Calculated properties

rev-vdW-DF2 predicts that MoO2(acac)2 adsorbed on Mo(321) precovered with 7.8 O per nm² (1.67 nm² cell, acac: acetylacetonate) (remark: this method missed its lab check on clean surfaces; an adsorbed state may be short-lived; it binds differently on the clean surface) has a change in adsorption energy from the clean surface (positive if weaker) of 3.62 eV.
optB88-vdW//rev-vdW-DF2 predicts that HI on the (0001) surface of ruthenium precovered with 9.8 CO species per nm² (A = 1.02 nm²) (remark: the same calculation in rev-vdW-DF2 missed its lab check on clean surfaces; an adsorbed state may be short-lived) has a change in adsorption energy from the clean surface (positive if weaker) of 0.19 eV.
rev-vdW-DF2 gives NH₂ on MeCp-covered Rh(211) (MeCp coverage 1.7 nm⁻²) (A = 1.78 nm²) (remark: this method missed its lab check on clean surfaces; the layer has a lower arrangement that the search missed; the clean surface's cell may differ in width) a change in adsorption energy from the clean surface (positive if weaker) of 0.07 eV.
optB88-vdW//rev-vdW-DF2 gives CH₃CH₂OH adsorbed on the Ir(111) surface with 3.1 preadsorbed acetylacetonate ligands per nm² (1.61 nm² cell, acac: acetylacetonate) (remark: the same calculation in rev-vdW-DF2 missed its lab check on clean surfaces; the layer has a lower arrangement that the search missed; the search may have missed a lower arrangement of the layer; the clean surface's cell may differ in width) a change in adsorption energy from the clean surface (positive if weaker) of 0.35 eV.
optB88-vdW//rev-vdW-DF2 predicts that SiH2I2 adsorbed on Ni/Si-terminated NiSi(111) precovered with 1.9 Me-amd per nm² (1.54 nm² cell, Me-amd: N,N'-dimethylacetamidinate) (remark: the same calculation in rev-vdW-DF2 missed its lab check on clean surfaces; a pose with a barely broken bond is lower; an adsorbed state may be short-lived; it may split as it lands; the search may have missed a lower arrangement of the layer; the clean surface's cell may differ in width; it binds differently on the clean surface) has a change in adsorption energy from the clean surface (positive if weaker) of -0.07 eV.
optB88-vdW//rev-vdW-DF2 predicts that SiCl₄* on Co/Si-terminated CoSi(100) precovered with 3.4 CH₂CHCH₂/nm² (A = 1.17 nm²) (remark: the same calculation in rev-vdW-DF2 missed its lab check on clean surfaces; it binds differently on the clean surface) has a change in adsorption energy from the clean surface (positive if weaker) of 0.17 eV.
RPBE//rev-vdW-DF2 predicts that SiCl₄ on the Si-terminated CoSi₂(111) surface bearing 1.3 N,N′-diisopropylacetamidinate ligands per nm² (1.49 nm² cell, iPr-amd: N,N'-diisopropylacetamidinate) (remark: the same calculation in rev-vdW-DF2 missed its lab check on clean surfaces; the clean surface's cell may differ in width) has a change in adsorption energy from the clean surface (positive if weaker) of 0.05 eV.
optB88-vdW//rev-vdW-DF2 predicts that Al(C2H5)3 adsorbed on Al/Ni-terminated NiAl(110) precovered with 1.2 iPr-dad per nm² (1.64 nm² cell, iPr-dad: 1,4-diisopropyl-1,4-diazabutadiene) (remark: the same calculation in rev-vdW-DF2 missed its lab check on clean surfaces; the clean surface's cell may differ in width) has a change in adsorption energy from the clean surface (positive if weaker) of -0.09 eV.